Compound & Symmetry & System & Method & Remark & Result \\
\hline
HfPt2Ga & P63/mmc & +1.5% biaxial strain in the (11-20) plane & PBEsol & - & lowest zone-centre optic mode frequency (negative when imaginary) 60.71 cm-1 \\
ordered Sn$_{0.5}$Ge$_{0.25}$Si$_{0.25}$ & Fmm2 & - & PBEsol & - & isotropic aggregate V$_{S}$ 2.164 km s⁻¹; elastic Debye temperature θ$_{D}$ 233.8 K \\
Gd3GaC & Pm-3m & - & PBEsol & - & density of states N(E) averaged over approximately E$_{F}$ ± 0.2 eV 0.523 states/eV per atom; spin polarisation in the vicinity of the Fermi level -16.75 %; maximum local spin moment 6.915 μB \\
N4 Nb2 Ru1 Ti1 & P-3m1 & - & SevenNet-0 (machine-learned potential) & without LO-TO splitting & highest-frequency Γ mode without LO–TO splitting 572 cm-1 \\
Cr1 N3 W1 Zr1 & P3m1 & - & optB88-vdW & - & ΔH$_{f}$ -0.84 eV atom⁻¹ \\
Ge4 S1 Se1 Te2 & R3m & - & r2SCAN+rVV10+SOC & - & ΔH$_{f}$ -0.10 eV atom⁻¹ \\
F6 K1 Ta1 & R-3m & - & LDA & - & mean atomic volume 13.7 Å³/atom \\
Fe1 Ge3 La1 & I4mm & -2.25% biaxial strain in the (001) plane & PBEsol+DMFT & - & largest persistent d-electron local moment in the paramagnet 0.210 μB; max. instantaneous d moment 1.701 μB; quasiparticle mass enhancement factor m*/m$_{b}$ 1.246 \\
Ag2 Ge1 La1 Si1 & I4mm & - & PBEsol & without LO-TO splitting & highest-frequency Γ mode without LO–TO splitting 357 cm-1 \\
S5 Se1 Sr6 & C2/m & +1.5% biaxial strain in the (001) plane & MACE-MPA-0 (machine-learned potential) & - & strain-induced change in total energy 3.452 meV/atom; mean in-plane stress (negative in compression) 1.275 GPa \\
Cu1 F2 Li4 N1 & Immm & - & LDA & - & effective mass of electrons 0.59 m₀ \\
Ga5 Pd1 & P-62m & - & HSE06 & - & lowest zone-centre optic mode frequency (negative when imaginary) 33.07 cm-1 \\